{"formula": "bare W(110)", "case": "reaction HfCl4 → HfCl3* + Cl* at a full inhibitor layer of (3-aminopropyl)triethoxysilane (bound by APTES → SiC7H18NO2* + C2H5O*; 1.3 per nm²), 1.48 nm² cell", "xc": "rev-vdW-DF2//r²SCAN+rVV10", "remark": "not checked against measurements; from a constrained structure, not a true saddle; the inhibitors move aside, over an unknown barrier; the reference layer relaxed to a lower form; the top may be a constrained point on the way into the layer", "transition-state level, with the zero of energy at the separated reactants [eV]": 0.18, "change in transition-state energy on inhibition, inhibited minus uninhibited, most favourable site on each surface [eV]": 2.80}
{"formula": "pristine Ru(0001)", "case": "reaction [C4H10O3Si]H* + RuO4 → [C4H10O3Si]ORuO2(OH)* at a full inhibitor layer of butyltrihydroxysilane (bound by Si(nBu)(OH)3 → SiC4H11O3* + ½ H2; 5.1 per nm²), lateral cell area: 1.57 nm²", "xc": "rev-vdW-DF2//r²SCAN+rVV10", "remark": "not checked against measurements", "transition-state level, with the zero of energy at the separated reactants [eV]": 0.67, "energy change of reaction from isolated reactants to adsorbed products [eV]": -1.33}